First-principles data

Crystal	Case	Functional	Remark	Result
amorphous In-Ga-Zn oxide (In:Ga:Zn = 3:1:2)	Zn atom (bonded to 4 O at 1.95 to 2.04 Å), defect-free, quenched sample 1	r2SCAN	such values missed their lab check; a learned potential made the glass	⁶⁷Zn quadrupole coupling constant (C_Q) -15.2 MHz; quadrupole asymmetry parameter η 0.70
amorphous In-Zn-O with In:Zn = 1:1	Zn atom (bonded to 5 O; 2.94 Å from the defect) at interstitial H (charge +1; as a hydroxyl; nearest metals Zn at 2.2 Å, Zn at 2.3 Å, In at 2.4 Å, Zn at 2.8 Å and In at 2.9 Å)	r2SCAN	such values missed their lab check; a learned potential made the glass	⁶⁷Zn quadrupole coupling constant (C_Q) -12.9 MHz; quadrupole asymmetry parameter η 0.29
amorphous In-Zn-O with In:Zn = 1:3	Zn atom (neighbours O at 1.95, 1.99, 2.03 and 2.11 Å; nearest metal Zn at 2.89 Å; 2.04 Å from the defect) at an O vacancy (charge +2; the missing O was bonded to 1 In and 4 Zn; nearest metals Zn at 2.0 Å, Zn at 2.0 Å, In at 2.3 Å, Zn at 2.8 Å and Zn at 2.9 Å)	r2SCAN	such values missed their lab check; a learned potential made the glass	⁶⁷Zn quadrupole coupling constant (C_Q) 25.7 MHz; quadrupole asymmetry parameter η 0.67
InGaZnO4 (amorphous, quench rate = 3 K/ps)	Zn atom (bonded to 4 O and 1 H; to 4 O without the defect; 2.24 Å from the defect) at interstitial H (charge -1; as H on metal; nearest metals Zn at 1.6 Å, Ga at 2.0 Å, Zn at 2.2 Å, Zn at 2.8 Å and Ga at 2.9 Å)	r2SCAN	such values missed their lab check; a learned potential made the glass; usually not the lowest form at this charge	⁶⁷Zn quadrupole coupling constant (C_Q) 32.7 MHz; quadrupole asymmetry parameter η 0.86
In-Ga-Zn oxide (amorphous, 5:1:3 metal atomic ratio)	Zn atom (bonded to 4 O at 1.86 to 2.07 Å), quenched, defect-free, sample ID 3	r2SCAN	such values missed their lab check; a learned potential made the glass	⁶⁷Zn quadrupole coupling constant (C_Q) -25.5 MHz; quadrupole asymmetry parameter η 0.72
amorphous In-Ga-Zn oxide (In:Ga:Zn = 1:1:4)	Zn atom (bonded to 4 O; 3.42 Å from the defect) at an O vacancy holding one H (charge +1; as H on metal; the missing O was bonded to 1 Ga and 2 Zn; nearest metals Ga at 1.7 Å, Zn at 1.9 Å, Zn at 2.9 Å, Ga at 3.4 Å and Zn at 3.4 Å)	LAK on r²SCAN geometries	such values missed their lab check; a learned potential made the glass	⁶⁷Zn quadrupole coupling constant (C_Q) -18.5 MHz
amorphous In-Zn-O with In:Zn = 1:5	Zn atom (bonded to 4 O at 1.93 to 2.00 Å) (the lower in coupling of 2 such), quenched, defect-free, sample ID 2	LAK on r²SCAN geometries	such values missed their lab check; a learned potential made the glass	⁶⁷Zn quadrupole coupling constant (C_Q) -8.3 MHz
In-Ga-Zn oxide (amorphous, 2:1:1 metal atomic ratio)	Zn atom (bonded to 4 O; to 5 O without the defect; 3.87 Å from the defect) at an O vacancy (charge 0; the missing O was bonded to 1 In, 1 Ga and 1 Zn; nearest metals Zn at 1.5 Å, Ga at 1.7 Å, In at 2.1 Å, Ga at 2.9 Å and Zn at 3.5 Å)	LAK on r²SCAN geometries	such values missed their lab check; a learned potential made the glass	⁶⁷Zn quadrupole coupling constant (C_Q) -23.3 MHz
In-Ga-Zn oxide (amorphous, 1:3:6 metal atomic ratio)	Zn atom (bonded to 5 O at 1.97 to 2.15 Å), quenched, defect-free, sample ID 2	r²SCAN with semicore states	such values missed their lab check; a learned potential made the glass	⁶⁷Zn quadrupole coupling constant (C_Q) 16.0 MHz
amorphous In-Zn-O with In:Zn = 1:2	Zn atom (bonded to 4 O; 1.99 Å from the defect) at an O vacancy (charge +2; the missing O was bonded to 1 In and 3 Zn; nearest metals Zn at 2.0 Å, Zn at 2.2 Å, In at 2.4 Å, Zn at 2.7 Å and Zn at 3.3 Å)	r2SCAN	such values missed their lab check; a learned potential made the glass; includes a lasting rearrangement of the glass	⁶⁷Zn quadrupole coupling constant (C_Q) 43.9 MHz; quadrupole asymmetry parameter η 0.30
In-Ga-Zn oxide (amorphous, 5:1:6 metal atomic ratio)	Zn atom (bonded to 4 O; 3.58 Å from the defect) at an O vacancy holding one H (charge -1; as H on metal; the missing O was bonded to 1 In, 1 Ga and 2 Zn; nearest metals Zn at 2.0 Å, In at 2.1 Å, Zn at 2.3 Å, Ga at 2.4 Å and Zn at 2.9 Å)	r2SCAN	such values missed their lab check; a learned potential made the glass; it may ionize in a larger cell; metals trap two of the electrons, and in HSE06 such forms are almost never as stable as charge +1; the sign means little, as η is near 1	⁶⁷Zn quadrupole coupling constant (C_Q) 10.2 MHz; quadrupole asymmetry parameter η 0.93
In-Ga-Zn oxide (amorphous, 1:1:2 metal atomic ratio)	Zn atom (bonded to 4 O; 3.78 Å from the defect) at an O vacancy (charge 0; the missing O was bonded to 1 In, 1 Ga and 2 Zn; nearest metals Ga at 1.7 Å, Zn at 1.7 Å, In at 1.8 Å, Zn at 2.3 Å and In at 3.4 Å)	r2SCAN	such values missed their lab check; a learned potential made the glass	⁶⁷Zn quadrupole coupling constant (C_Q) 34.2 MHz; quadrupole asymmetry parameter η 0.80
In-Ga-Zn oxide (amorphous, 3:1:1 metal atomic ratio)	Zn atom (bonded to 4 O; 3.14 Å from the defect) at interstitial H (charge -1; as a hydroxyl; nearest metals In at 2.7 Å, In at 2.8 Å, In at 2.9 Å, Ga at 2.9 Å and Zn at 3.1 Å)	LAK on r²SCAN geometries	such values missed their lab check; a learned potential made the glass; it may ionize in a larger cell; metals trap two of the electrons, and in HSE06 such forms are almost never as stable as charge +1; includes a lasting rearrangement of the glass	⁶⁷Zn quadrupole coupling constant (C_Q) 31.7 MHz
amorphous Ga-Zn-O with Ga:Zn = 1:5	Zn atom (with a share of the trapped electrons; neighbours O at 1.95 and 1.96 Å; H at 2.00 Å; nearest metal Zn at 2.46 Å; 1.44 Å from the defect) at an O vacancy holding one H (charge -1; as H on metal; the missing O was bonded to 4 Zn; nearest metals Zn at 1.4 Å, Zn at 1.6 Å, Zn at 1.8 Å, Zn at 2.2 Å and Zn at 3.6 Å)	r2SCAN	such values missed their lab check; a learned potential made the glass; metals trap two of the electrons, and in HSE06 such forms are almost never as stable as charge +1	⁶⁷Zn quadrupole coupling constant (C_Q) 29.7 MHz; quadrupole asymmetry parameter η 0.56
amorphous In-Ga-Zn oxide (In:Ga:Zn = 2:1:2)	Zn atom (bonded to 4 O; 3.52 Å from the defect) at an O vacancy (charge +2; the missing O was bonded to 2 In, 1 Ga and 1 Zn; nearest metals Zn at 1.9 Å, Ga at 2.0 Å, In at 2.4 Å, In at 2.6 Å and Ga at 3.3 Å)	HSE06 on r²SCAN geometries	such values missed their lab check; a learned potential made the glass	⁶⁷Zn quadrupole coupling constant (C_Q) 34.3 MHz
amorphous Ga-Zn-O with Ga:Zn = 1:1	Zn atom (bonded to 4 O; 3.83 Å from the defect) at an O vacancy (charge 0; the missing O was bonded to 2 Ga and 1 Zn; nearest metals Zn at 1.6 Å, Ga at 1.6 Å, Ga at 2.7 Å, Zn at 3.7 Å and Ga at 3.7 Å)	HSE06 on r²SCAN geometries	such values missed their lab check; a learned potential made the glass; the sign means little, as η is near 1	⁶⁷Zn quadrupole coupling constant (C_Q) -20.0 MHz
amorphous Ga-Zn-O with Ga:Zn = 1:2	Zn atom (bonded to 4 O; 3.94 Å from the defect) at interstitial H (charge -1; as a hydroxyl; nearest metals Zn at 2.3 Å, Zn at 2.4 Å, Ga at 2.6 Å, Ga at 2.6 Å and Ga at 2.9 Å)	HSE06 on r²SCAN geometries	such values missed their lab check; a learned potential made the glass; metals trap two of the electrons, and in HSE06 such forms are almost never as stable as charge +1	⁶⁷Zn quadrupole coupling constant (C_Q) 31.2 MHz
In-Ga-Zn oxide (amorphous, 4:2:3 metal atomic ratio)	Zn atom (bonded to 5 O; 2.53 Å from the defect) at interstitial H (charge -1; as a hydroxyl; nearest metals In at 2.3 Å, In at 2.5 Å, Zn at 2.5 Å, In at 2.6 Å and In at 2.8 Å)	LAK on r²SCAN geometries	such values missed their lab check; a learned potential made the glass; metals trap two of the electrons, and in HSE06 such forms are almost never as stable as charge +1	⁶⁷Zn quadrupole coupling constant (C_Q) -13.9 MHz
In-Ga-Zn oxide (amorphous, 2:2:1 metal atomic ratio)	Zn atom (with a share of the trapped electrons; neighbours O at 1.95, 2.12 and 2.29 Å; nearest metal Zn at 2.50 Å; 2.57 Å from the defect) at interstitial H (charge -1; as a hydroxyl; nearest metals Ga at 2.4 Å, Zn at 2.6 Å, Zn at 2.6 Å, In at 2.8 Å and Ga at 2.9 Å)	LAK on r²SCAN geometries	such values missed their lab check; a learned potential made the glass; it may ionize in a larger cell; metals trap two of the electrons, and in HSE06 such forms are almost never as stable as charge +1	⁶⁷Zn quadrupole coupling constant (C_Q) -29.4 MHz; quadrupole asymmetry parameter η 0.64
In-Ga-Zn oxide (amorphous, 2:1:3 metal atomic ratio)	Zn atom (bonded to 5 O at 1.92 to 2.19 Å), quenched, defect-free, sample ID 1	r²SCAN with semicore states	such values missed their lab check; a learned potential made the glass	⁶⁷Zn quadrupole coupling constant (C_Q) -28.8 MHz
In-Ga-Zn oxide (amorphous, 10:1:1 metal atomic ratio)	Zn atom (bonded to 4 O; 3.53 Å from the defect) at interstitial H (charge -1; as H on metal; nearest metals In at 1.9 Å, In at 1.9 Å, In at 2.4 Å, Zn at 2.7 Å and In at 3.0 Å)	r2SCAN	such values missed their lab check; a learned potential made the glass; usually not the lowest form at this charge; the sign means little, as η is near 1	⁶⁷Zn quadrupole coupling constant (C_Q) 22.0 MHz; quadrupole asymmetry parameter η 0.93
In-Ga-Zn oxide (amorphous, 1:2:1 metal atomic ratio)	Zn atom (bonded to 4 O; 3.91 Å from the defect) at interstitial H (charge -1; as H on metal; nearest metals In at 1.8 Å, In at 2.6 Å, In at 3.2 Å, In at 3.4 Å and Ga at 3.4 Å)	r2SCAN	such values missed their lab check; a learned potential made the glass; usually not the lowest form at this charge	⁶⁷Zn quadrupole coupling constant (C_Q) -15.1 MHz; quadrupole asymmetry parameter η 0.88